First-principles data

Formula & System & Functional & Result \\
\hline
pair of neutral Ne and S atoms in vacuum & lowest electronic state found, positive when S carries the partial positive charge & scalar-relativistic r2SCAN & dipole moment at a separation of 1.4 Å -3.23 D; dipole moment at a separation of 1.5 Å -2.83 D; dipole moment at a separation of 1.6 Å -2.46 D; dipole moment at a separation of 1.8 Å -1.76 D; dipole moment at a separation of 2 Å -1.15 D; dipole moment at a separation of 2.2 Å -0.72 D \\
gaseous [Pb(NH2)2]2 & - & PBE0-D3(BJ) & total dipole moment 2.34 D; HOMO energy level -5.88 eV; theoretical HOMO/LUMO gap, ΔE$_{H}$-L 4.90 eV; ZPE correction to the electronic energy 268.1 kJ mol⁻¹; S°(298 K) 450 J/(mol K); harmonic frequency of the mode with the highest IR intensity 371 1/cm \\
gaseous Ti(C5Me5)(OtBu)3 & - & PBE0-D3(BJ) & total dipole moment 0.26 D; HOMO energy level -5.79 eV; theoretical HOMO/LUMO gap, ΔE$_{H}$-L 5.30 eV; ZPE correction to the electronic energy 1576.5 kJ mol⁻¹; S°(298 K) 859 J/(mol K); harmonic frequency of the mode with the highest IR intensity 1034 1/cm \\
gaseous IrCp(chd) & chd: 1,3-cyclohexadiene & PBE0-D3(BJ) & total dipole moment 0.93 D; HOMO energy level -5.72 eV; theoretical HOMO/LUMO gap, ΔE$_{H}$-L 5.52 eV; ZPE correction to the electronic energy 551.6 kJ mol⁻¹; S°(298 K) 415 J/(mol K); harmonic frequency of the mode with the highest IR intensity 3031 1/cm \\
gaseous HfBr4 & from the crystal with space group Pa-3, 8 formula units per primitive cell, hypothetical packing copied from the Ti analogue & rev-vdW-DF2 & total dipole moment 0.00 D; harmonic frequency of the softest vibrational mode 62 1/cm; mean r(Hf–Br) 2.453 Å \\
gaseous SeMe(OEt) & - & PBE0-D3(BJ) & total dipole moment 1.76 D; HOMO energy level -6.21 eV; theoretical HOMO/LUMO gap, ΔE$_{H}$-L 5.56 eV; ZPE correction to the electronic energy 281.9 kJ mol⁻¹; S°(298 K) 365 J/(mol K); harmonic frequency of the mode with the highest IR intensity 1081 1/cm \\
pair of neutral Ca and Re atoms in vacuum & lowest electronic state found, positive when Re carries the partial positive charge & scalar-relativistic r2SCAN & dipole moment at a separation of 1.3 Å -0.22 D; dipole moment at a separation of 1.4 Å -0.93 D; dipole moment at a separation of 1.5 Å -1.66 D; dipole moment at a separation of 1.6 Å -2.41 D; dipole moment at a separation of 1.8 Å -5.52 D; dipole moment at a separation of 2 Å -5.60 D \\
gaseous IrHF2 & - & PBE0-D3(BJ) & total dipole moment 0.31 D; HOMO energy level -7.79 eV; theoretical HOMO/LUMO gap, ΔE$_{H}$-L 3.51 eV; ZPE correction to the electronic energy 28.8 kJ mol⁻¹; S°(298 K) 296 J/(mol K); harmonic frequency of the mode with the highest IR intensity 713 1/cm \\